Calculated properties

amorphous In-Ga-Zn-O (In:Ga:Zn = 2:1:1), O atom (of a hydroxyl; neighbours Zn at 2.01 Å (which has 4 O), In at 2.29 Å (6 O), In at 2.40 Å (5 O); H at 0.993 Å; 0.99 Å from the defect) at interstitial H (charge +1; as a hydroxyl; nearest metals Zn at 2.3 Å, Zn at 2.3 Å, In at 2.6 Å, Ga at 2.8 Å and In at 3.0 Å) | r2SCAN meta-GGA (remark: not checked against measurements; a learned potential made the glass; without the cell's charged background, about 0.2 eV higher per unit of positive charge; with the core hole its sign may differ) | O 1s BE shift (initial state only) vs. mean O BE of the defect-free film 1.18 eV | initial-state chemical shift of the O 1s XPS binding energy from the same atom's defect-free value 0.96 eV
Li2CuP (P63/mmc), r2SCAN structure | DFT (PBEsol) | ⟨vF⟩ 6.73 ×10⁵ m/s
quartz (SiO₂) (P3₂21, #154), selenium atom occupying an oxygen lattice site, net spin 1 μB at charge -1 and 0 μB at charge -2, in a metastable form at charge -2 | HSE06 hybrid DFT (remark: one charge is never the lowest (negative U); it has rearranged away from the named sites; such energies were too low in their lab check) | vertical optical ionization energy, electron to the conduction band, initial charge state -2 3.64 eV | Eem for hole capture at q = -2 (vertical, if radiative) 4.19 eV
YAl3N4 (Cm), In on Y's site, an ordered alloy | r2SCAN meta-GGA (remark: this charge state isn't settled) | nearest-neighbour distance dNN of In (neighbour: N), charge +1 2.08 Å | Δr(In) from the lattice site, q = +1 0.15 Å
amorphous InGaZnO4 of low density (5.53 g/cm³), O atom (neighbours Ga at 1.84 Å (which has 4 O), Ga at 1.86 Å (4 O), Zn at 2.22 Å (5 O)), defect-free, quenched sample 1, 1 eV broadening, energy scale calibrated to ZnO's measured peak | r2SCAN with half a core hole (remark: such values missed their lab check; a learned potential made the glass) | O K-edge onset energy (σ = 0.25 Mb) 532.40 eV | E_centroid (O K-edge XAS, 528–548 eV) 538.83 eV | E_peak (O K-edge XAS, peak 1 of 4) 535.3 eV | photon energy of O K-edge absorption peak 2 of 4 537.4 eV | O K-edge absorption peak energy (3rd of 4 peaks) 539.6 eV | O K-edge XANES peak energy (peak 4 of 4) 545.8 eV
gas-phase dissociation AlMe(vinyl) → AlMe + C2H3 | r2SCAN-D4//ωB97X-D3(BJ) (remark: not checked against measurements) | bond dissociation energy D_0 2.34 eV
Si(100)-(2×1), with one H on each dimer atom, after replacing 1.7 H per nm² by Br, reaction H(surface) + 1/2 Br2(g) → Br(surface) + 1/2 H2(g), 1.18 nm² cell | rev-vdW-DF2//r2SCAN+rVV10 (remark: r2SCAN+rVV10 missed its lab check on metals) | mean ΔE_rxn from zero up to this coverage -1.36 eV
W (Im-3m), Co migration by the vacancy mechanism, path: the lowest for long-range travel, on W's site, paired with a vacancy of W | RPBE | diffusion barrier 1.58 eV